DFT results

[r2SCAN] aluminum chromium selenide (AlCr5Se8) (space group #216): single-axis rms displacement u_rms (Al, 0 K) = 0.051 Å, single-axis rms displacement u_rms (Cr, 0 K) = 0.044 Å, single-axis rms displacement u_rms (Se, 0 K) = 0.041 Å
[r2SCAN] sodium mercury oxide (Na2HgO2) (space group #139): single-axis rms displacement u_rms (Na, 0 K) = 0.063 Å, single-axis rms displacement u_rms (Hg, 0 K) = 0.036 Å, single-axis rms displacement u_rms (O, 0 K) = 0.063 Å